Calculated properties

## Mo3W2Ru (space group P4/mmm)
DFT-r2SCAN results
E_f: 0.1 eV per atom